| Crystal | Symmetry | Functional | Theoretical band gap [eV] | experiment |
|---|---|---|---|---|
| Cs2CaSnF6 | Fm-3m | HSE06 hybrid DFT | 5.4 | - |
| Rh$_2$HfSr | P4/mmm | r2SCAN meta-GGA | 0.0 | - |
| AuTl$_2$RbO$_2$ | Pnnm | HSE06 hybrid DFT | 1.2 | - |
| PbSr$_3$Te$_4$ | P4/mmm | HSE06 hybrid DFT | 1.8 | - |
| Cu$_3$Sc$_3$GeSi$_2$ | P$\bar{6}$2m | HSE06 hybrid DFT | 0.0 | - |
| BaC$_2$O$_4$ | P$\bar{1}$ | HSE06 hybrid DFT | 4.9 | - |
| PbCa$_3$Po$_4$ | Pmmm | HSE06 hybrid DFT | 1.7 | - |
| PtAs$_2$ | Pnnm | HSE06 hybrid DFT | 0.0 | PtAs2 (Pa-3): band gap 0.55 eV |
| Co19Si8B4 | C2 | r2SCAN meta-GGA | 0.0 | - |
| C$_7$H$_{12}$N$_6$ | P$\bar{1}$ | HSE06 hybrid DFT | 3.5 | - |
| VF3 | C2/c | HSE06 hybrid DFT | 2.9 | - |
| PdTiO4 | I41md | HSE06 hybrid DFT | 2.2 | - |
| Co2MnNb4Se12 | C2/m | HSE06 hybrid DFT | 0.0 | - |
| C15H13BrCl2N2O3 | P-1 | HSE06 hybrid DFT | 3.7 | - |
| CmFeAsO | P4/nmm | HSE06 hybrid DFT | 1.1 | - |
| Tl2Cr3Se6 | C2/m | r2SCAN meta-GGA | 0.0 | - |
| HfNi$_2$K$_2$Se$_4$ | P$\bar{1}$ | HSE06 hybrid DFT | 0.8 | - |
| MgSr$_2$F$_6$ | P2$_1$/c | r2SCAN meta-GGA | 7.9 | - |
| Sn2NaSbCl8 | P2/m, No. 10 | HSE06 hybrid DFT | 2.7 | - |
| Y$_2$Ge$_2$O$_7$ | P4$_3$2$_1$2 | GW (G0W0@r2SCAN) | 6.7 | - |
| RbBiO2 | C2/c | HSE06 hybrid DFT | 3.1 | - |
| Ba2SrGa2 | Immm | r2SCAN meta-GGA | 0.0 | - |
| potassium zinc oxide K4ZnO3 | P-1, No. 2 | HSE06 hybrid DFT | 3.2 | - |
| HfY$_3$P$_4$ | Cmmm | r2SCAN meta-GGA | 0.0 | - |